## adsorbate-free W(110), I atom (bonded to 3 W of the surface; one of 4 alike) of reacted SiI4 (split into Si (on W) and 4 × I (on W)), coverage = 0.88/nm2
RPBE ΔSCF on r²SCAN+rVV10 geometries results
remark: not checked against measurements; other products may be lower
I 3d5/2 binding energy shift relative to I bonded to Si in gas-phase SiI₄ (work function of the adsorbate-free surface added): -1.57 eV

## amorphous HfO₂ surface with OH at an areal density of 6.7 nm⁻², I atom (bonded to Ti; accepting 2 H bonds from O; one of 3 alike) of intact adsorbed TiI4, coverage = 0.84/nm2
PBEsol ΔSCF on r²SCAN+rVV10 geometries results
remark: not checked against measurements; one small patch, and a learned potential made the glass
core-level I 3d5/2 binding-energy shift (relative to I bonded to Ti in gaseous titanium tetraiodide): -2.57 eV

## adsorbate-free (111) surface of CoSi₂ with Si/Co/Si as its top three atomic layers, I atom (bonded to Si, and to Co of the surface) of intact adsorbed SiI4, coverage = 0.91/nm2
PBEsol ΔSCF on r²SCAN+rVV10 geometries results
remark: not checked against measurements; at best metastable, as a reacted form is lower
I 3d5/2 binding energy shift relative to I bonded to Si in gas-phase SiI₄ (work function of the adsorbate-free surface added): -1.22 eV

## α-cristobalite SiO2(101) with 4.9 single silanols per nm², I atom (bonded to Al; accepting an H bond from O; one of 3 alike) of intact adsorbed AlI3, coverage 0.61 per nm²
PBEsol ΔSCF on r²SCAN+rVV10 geometries results
remark: not checked against measurements
E_B(I 3d5/2) − E_B(I 3d5/2, I bonded to Al in AlI₃ gas): -0.91 eV

## Ir(111) with one fcc-bound O atom per four top-layer Ir atoms (2×2 periodicity), I atom (bonded to 3 Ir of the surface) of reacted TiI4 (split into I3Ti (on Ir and O) and I (on Ir)), coverage = 0.98/nm2
PBEsol ΔSCF on r²SCAN+rVV10 geometries results
remark: not checked against measurements; other products may be lower
core-level I 3d5/2 binding-energy shift (relative to I bonded to Ti in gaseous titanium tetraiodide, after adding the adsorbate-free surface's work function): -0.64 eV